[r2SCAN on HSE06 geometries] monoclinic ZrO2, Ti_Zr, charge -2, spin 1, about C1 symmetry, nucleus: O with 3 Zr at 2.11 to 2.20 Å and 1 Ti at 2.26 Å, 2.26 Å from the atom with the most spin: oxygen-17 quadrupole coupling constant (QCC) = -0.51 MHz, atomic spin population (Voronoi partitioning) = 0.036 electrons
[PBEsol at r2SCAN's lattice] monoclinic HfO2, O_i–O_i center, charge -2, C1 symmetry, local vibrational mode: the only one, mainly a stretch of O-O (remark: its lab check passed, but had no case like this): harmonic wavenumber = 924 cm^-1
[optB88-vdW//rev-vdW-DF2] the reaction PF2* → PF* + F* on Ru/Si-terminated CsCl-type RuSi(110) (remark: not checked against measurements): energy of reaction with all species adsorbed separately = 0.02 eV
[r²SCAN] monoclinic (P21/c) Hf0.5Zr0.5O2 with Dy on 18.8% of the cation sites and compensating vacancies on 4.69% of the O sites, stress-free, one quasi-random Hf13Zr13Dy6O61 cell (remark: not checked against measurements): average high-frequency dielectric constant ε∞ = 4.50
[HSE06 on r2SCAN geometries] amorphous oxide of In and Ga in the atomic ratio 1:2, In atom (bonded to 5 O; 3.90 Å from the defect) at an O vacancy (charge +2; the missing O was bonded to 1 In and 2 Ga; nearest metals In at 1.9 Å, Ga at 2.0 Å, Ga at 2.1 Å, In at 3.3 Å and In at 3.4 Å) (remark: such values missed their lab check, which had only other elements; a learned potential made the glass; includes a lasting rearrangement of the glass): ¹¹⁵In C_Q = 277 MHz
[r2SCAN on r2SCAN+rVV10 geometries] bare (110)-oriented tungsten surface, surface W atom (bonded to 10 W, and to N and Ta of the adsorbate; 0.1 Å above the adsorbate-free surface's top heavy atom) beside reacted Ta(NMe2)5 (split into C8H24N4Ta (on W) and C2H6N (on W)), at a coverage of 0.88/nm² (remark: other products may be lower): ground-state partial charge on W from Bader analysis = 0.17 e, Bader charge on core-ionised W, counting the hole's positive charge = -0.44 e
[r²SCAN] Zr2CS MAX phase, cell and coordinates from the r²SCAN meta-GGA: G/A (ballistic) across (0001) = 0.172 ×10¹⁵ S/m², G/A (ballistic) across (10-10) = 0.285 ×10¹⁵ S/m², G/A (ballistic) across (11-20) = 0.283 ×10¹⁵ S/m², G/A (ballistic) across (10-11) = 0.282 ×10¹⁵ S/m²
[r2SCAN+rVV10] Ru (0001), bare, reaction HfCp(NMe2)3 → C11H22HfN3* + H* (by C-H scission; HfCp(NMe2)3 = (cyclopentadienyl)tris(dimethylamido)hafnium) at a full inhibitor layer of benzaldehyde (bound by benzaldehyde → C7H5O* + ½ H2; 2.5 per nm²), less one molecule per cell,, cell footprint 1.57 nm² (remark: an unconfirmed saddle): atoms-in-molecules (AIM) charge of the reacting Ru atom at the transition state = 0.04 e, atoms-in-molecules (AIM) charge of the reacting C atom at the transition state = 0.52 e, atoms-in-molecules (AIM) charge of the reacting H atom at the transition state = -0.22 e
[ωB97M-V//ωB97X-D3(BJ)] gas-phase ligand exchange Cu(dmap)2 + Si2H6 → CuH(dmap) + CH3N(CH3)CH2CH(CH3)OSiH2SiH3, dmap: 1-dimethylamino-2-propoxide (remark: not checked against measurements): ΔH_rxn at 298 K = 50.7 kJ mol⁻¹, Gibbs free energy change for the reaction at 100 °C and 1 bar = 37.9 kJ mol⁻¹, Gibbs free energy change for the reaction at 200 °C and 1 bar = 34.3 kJ mol⁻¹, Gibbs free energy change for the reaction at 300 °C and 1 bar = 30.7 kJ mol⁻¹, Gibbs free energy change for the reaction at 400 °C and 1 bar = 27.0 kJ mol⁻¹
[r2SCAN on r2SCAN+rVV10 geometries] non-crystalline Al2O3, reaction Al-O + H2S → Al-SH + H-O of one molecule with one Al-O bond, for one 1.77 Å Al–O bond chosen for its low-energy transition state, attacked Al coordinated by 4 O, leaving O by 3 Al, Al–O–Al angles 91° and 138° to that bond (remark: not checked against measurements; a learned potential made the glass; the search is unsure in glasses with a metal): E(pre-reaction complex) − E(empty glass) − E(free molecule) = 0.90 eV
[transition-state theory on r2SCAN+rVV10] non-crystalline Hf2Si2O5N2, reaction Hf-N + NH3 → Hf-NH2 + H-N of one molecule with one Hf-N bond, one site selected for low TS energy, d(Hf–N) = 2.06 Å, attacked Hf with 3 O and 2 N neighbors, leaving N with 4 Hf, ∠Hf–N–Hf = 94°, 103°, 136° from the attacked bond (remark: not checked against measurements; a learned potential made the glass; other bonds change too; the search is unsure in glasses with a metal; the attacked bond doesn't fully break; no tunnelling or back reaction): intrinsic rate constant at 400 °C with the molecule in place at the bond (log10 of the value in s⁻¹) = 3.0, log₁₀ k_eff (effective rate per bond in s⁻¹, equilibrium with 1 bar gas, 400 °C) = 3.0, intrinsic rate constant at 900 °C with the molecule in place at the bond (log10 of the value in s⁻¹) = 7.3, log₁₀ k_eff (effective rate per bond in s⁻¹, equilibrium with 1 bar gas, 900 °C) = 5.2
[HSE06 on r2SCAN geometries] non-crystalline In–Ga–Zn oxide with [In]:[Ga]:[Zn] = 1:3:2, In atom (bonded to 5 O at 2.08 to 2.18 Å), undefected host, quenched structure no. 1 (remark: such values missed their lab check, which had only other elements; a learned potential made the glass): ¹¹⁵In C_Q = 162 MHz
[r²SCAN] non-crystalline In–Ga–Zn oxide with [In]:[Ga]:[Zn] = 2:1:1, Ga atom (with a share of the trapped electrons; neighbours O at 1.88, 1.92 and 1.98 Å; nearest metal In at 2.69 Å; 1.51 Å from the defect) at an O vacancy (charge 0; the missing O was bonded to 1 In, 1 Ga and 1 Zn; nearest metals Ga at 1.5 Å, In at 1.9 Å, Zn at 2.5 Å, Ga at 3.4 Å and Zn at 3.5 Å) (remark: such values missed their lab check; a learned potential made the glass): ⁷¹Ga NMR quadrupolar coupling parameter C_Q = -20.6 MHz, asymmetry parameter η of the electric field gradient tensor = 0.88
[GGA-PBEsol] CuAl2 in I4/mcm, Ta_Al (remark: not checked against measurements): E_f − E_f,min for Ta sites, Cu-rich limit bounded by zero native defect formation energy = 0.00 eV, E_f − E_f,min for Ta sites, Al-rich limit bounded by zero native defect formation energy = 0.00 eV, formation energy relative to the most stable Ta site, at the midpoint of the chemical potential range = 0.00 eV
[r2SCAN-D4//ωB97X-D3(BJ)] C2H4⁺ + AlF3 + 2e⁻ fragmentation channel of gas-phase AlF3(C2H4) under electron impact (remark: not checked against measurements): minimum energy thermochemically required for the reaction at 0 K = 10.93 eV
[LAK on r2SCAN geometries] amorphous oxide of Ga and Zn in the atomic ratio 1:2, O atom (bonded to 1 Ga and 2 Zn; 3.44 Å from the defect) at an O vacancy holding one H (charge -1; as H on metal; the missing O was bonded to 4 Zn; nearest metals Zn at 1.6 Å, Zn at 1.8 Å, Zn at 1.9 Å, Zn at 2.1 Å and Zn at 2.9 Å) (remark: such values missed their lab check; a learned potential made the glass; it may ionize in a larger cell; metals trap two of the electrons, and in HSE06 such forms are almost never as stable as charge +1): ¹⁷O quadrupolar coupling constant C_Q = 3.70 MHz
[r2SCAN+rVV10] single Pd atom on suspended single-layer 1H-WSe2 with one V_Se in the top face, adsorbed state for incidence from below: atoms-in-molecules (AIM) charge on Pd = 0.06 e, Hirshfeld spin moment of Pd = 0.00 μB, spin moment of the whole cell (N↑ − N↓) = 0 μB, shortest Pd-Se distance = 2.42 angstrom, shortest Pd-W distance = 2.91 angstrom
[LAK + Boltzmann transport with a constant mean free path] LaMgCu2 in P6_3/mmc, cell and coordinates from the r²SCAN meta-GGA (remark: not checked against measurements): Δρ⊥/ρ0 (orbital, averaged over three axes, Bλ = 100 T·nm) = 1.2 %, Δρ⊥/ρ0 (orbital, averaged over three axes, Bλ = 1000 T·nm) = 31 %, longitudinal orbital MR (three-axis average, field × mean free path = 100 T nm) = 0.55 %, longitudinal orbital MR (three-axis average, field × mean free path = 1000 T nm) = 13 %
[RPBE on rescaled r2SCAN geometries] Al3Sc in Pm-3m, freestanding 1.89 nm (111) film, 8 layers of atoms, upper face decorated with ordered fluorine adatoms at an areal density of 3.5 nm⁻²: electronic density of states D(EF) per atom of the conducting material = 0.372 states/(eV atom)
[optB88-vdW//r2SCAN+rVV10] amorphous Si3N4 surface with 4.3 NH2 nm⁻² and 4.3 NH nm⁻², reaction [C2F3O2]* + Ru(tmm)(CO)3 → [C2F3O2]Ru(tmm)(CO)2* + CO (Ru(tmm)(CO)3 = tricarbonyl(trimethylenemethane)ruthenium) at a full inhibitor layer of CF3COOH (bound by CF3COOH + NH2* → C2O2F3* + NH3; 3.4 per nm²), less one molecule per cell,, cell footprint 1.16 nm² (remark: not checked against measurements; its edge-sharing tetrahedra may be unusually reactive; one patch of a glass that a learned potential made; the separated products may be too high; the slab has a lower form): ΔE_rxn (separated reactants → separated products) = 0.83 eV
[r2SCAN ΔSCF] non-crystalline In–Ga–Zn oxide with [In]:[Ga]:[Zn] = 3:1:2, O atom (neighbours Zn at 1.98 Å (which has 4 O), Ga at 2.01 Å (5 O), In at 2.14 Å (5 O), In at 2.37 Å (4 O); 2.31 Å from the defect) at an O vacancy holding one H (charge -1; as H on metal; the missing O was bonded to 2 In and 2 Zn; nearest metals In at 1.3 Å, In at 1.7 Å, In at 2.8 Å, Zn at 3.8 Å and Ga at 3.8 Å) (remark: not checked against measurements; a learned potential made the glass; metals trap two of the electrons, and in HSE06 such forms are almost never as stable as charge +1; without the cell's charged background, about 0.2 eV higher per unit of positive charge): ΔBE(O 1s) relative to the O mean in the defect-free film = -0.86 eV
[LAK + Boltzmann transport with a constant mean free path] Ca2Pd2Ga in C2/c, r2SCAN-optimized geometry with lattice parameters b < c < a (remark: not checked against measurements): Δρ⊥/ρ0 (orbital, averaged over three axes, Bλ = 100 T·nm) = 2.3 %, Δρ⊥/ρ0 (orbital, averaged over three axes, Bλ = 1000 T·nm) = 46 %, longitudinal orbital MR (three-axis average, field × mean free path = 100 T nm) = 1.1 %, longitudinal orbital MR (three-axis average, field × mean free path = 1000 T nm) = 24 %
[rev-vdW-DF2//r2SCAN+rVV10] monolayer MoS2, after adsorbing 2.9 Cl per nm², reaction 1/2 Cl2(g) → Cl(surface), 1.40 nm² cell (remark: not checked against measurements; a rebuilt layer, which a real surface needn't reach; this coverage is unstable against its neighbours, or a lower structure was missed): integral reaction energy at this coverage, averaged from zero coverage = 0.53 eV
[r²SCAN] amorphous InGaZnO4 of low density (4.75 g/cm³), In atom (bonded to 5 O; 2.84 Å from the defect) at an O vacancy (charge +2; the missing O was bonded to 2 In and 1 Ga; nearest metals Ga at 2.0 Å, In at 2.4 Å, Zn at 2.8 Å, Ga at 2.8 Å and In at 2.8 Å) (remark: not checked against measurements; a learned potential made the glass; includes a lasting rearrangement of the glass; without the cell's charged background, about 0.2 eV higher per unit of positive charge; with the core hole its sign may differ): initial-state In 1s core-level binding energy shift relative to the In average in the defect-free film = 0.38 eV, change in the atom's initial-state In 1s binding energy on introducing the defect = 0.59 eV
[ωB97M-V//ωB97X-D3(BJ)] gas-phase dissociation CoCp(CO)2⁻ → Co(CO)2 + Cp⁻ (remark: not checked against measurements; unsure, as CCSD(T) disagrees; the double hybrid and the other functionals disagree; spin-contaminated): fragmentation energy at 0 K = 2.09 eV
[r2SCAN+rVV10] one Cr atom on free-standing graphene with a six-atom hole (one ring) whose 6 rim atoms each carry one F (remark: this method missed its lab check; a lower state that displaces an atom of the sheet isn't counted): E_ads at the most favorable site, referenced to the isolated atom, positive for binding = 0.49 eV, lowest-energy-site energy with respect to bulk chromium = 3.25 eV, ΔE at the most stable site, relative to an adatom on the defect-free sheet = -0.08 eV
[B3LYP-D4/C-PCM with 12 explicit outer waters] aqueous [Ni(NO2)(H2O)4]⁺, octahedral, triplet, ligand bound by 2 O; ligand, in any protonation state: nitrite: average distance between Ni and the ligand's coordinating O = 2.167 angstrom, average Ni–OH₂ bond length = 2.070 angstrom, hydrogen-bond number NHB (donor: solute, acceptor: outer waters) = 8, number of hydrogen bonds accepted from outer-sphere water molecules = 5
[HSE06 on r2SCAN+rVV10 geometries] cation-codoped polar orthorhombic HfO2 containing Y (6.25% of cation sites) and Nb (6.25% of cation sites), (001) layer biaxially strained by +2%, one Hf28Y2Nb2O64 quasirandom cell, no configurational averaging (remark: not checked against measurements): calculated energy band gap (counting any defect levels) = 4.67 eV
[r²SCAN] amorphous In-Ga-Zn oxide (In:Ga:Zn = 5:1:3), 13 O atoms (those within 4 Å of the defect) at an O vacancy (charge 0; the missing O was bonded to 4 In; nearest metals In at 1.8 Å, In at 2.2 Å, In at 2.3 Å, In at 2.5 Å and In at 3.7 Å) (remark: not checked against measurements; a learned potential made the glass): average initial-state O 1s BE shift vs. the same atoms in the defect-free cell = 0.05 eV
[CCSD(T)//ωB97X-D3(BJ)] reaction Ga(CH3)3(g) + SiH3N(CH3)2(g) → Ga(N(CH3)2)(CH3)2(g) + SiH3CH3(g) (ligand exchange) (remark: not checked against measurements): ΔH_rxn at 298 K = -22.5 kJ mol⁻¹
[r²SCAN] dual cation-doped m-HfO2 (P21/c) with Al on 6.25% and Ti on 3.12% of cation sites and charge-compensating vacancies on 1.56% of O sites, stress-free, Hf29Al2TiO63 SQS supercell, one configuration (remark: not checked against measurements): average high-frequency dielectric constant ε∞ = 4.49
[HSE06 on r2SCAN geometries] non-crystalline In–Ga–Zn oxide with [In]:[Ga]:[Zn] = 3:1:1, O atom (bonded to 2 In, 1 Ga and 1 Zn at 1.89 to 2.29 Å), undefected host, quenched structure no. 4 (remark: such values missed their lab check; a learned potential made the glass): ¹⁷O quadrupolar coupling constant C_Q = 2.56 MHz